DFT results

| formula | symmetry | case | method | remark | result |
|---|---|---|---|---|---|
| D022-MgAl3 | I4/mmm, tetragonal | - | HSEsol | - | mean density of states in a window of roughly ±0.2 eV centred on E_F 0.310 states/eV per atom; average electron speed at the Fermi level 14.24 10⁵ m/s |
| orthorhombic SNF3 | Pnma, orthorhombic | at 2 GPa | HSE06+D3 | - | ρ 2.562 g/cm3; mean distance to the closest neighbouring atom 1.482 Å; shortest bond length from N to its first coordination sphere 1.400 Å; largest N–ligand distance in the first coordination shell 1.400 Å |
| monoclinic Al3P2As | C2/c, monoclinic | - | HSE03 | doubtful: it includes the strain energy of another functional's geometry | energy relative to the ordered Immm structure 1.529 meV atom⁻¹ |
| tetragonal FeSbO4 | I4_1md, tetragonal | - | DFT-r2SCAN | - | volume per atom 11 Å^3/atom |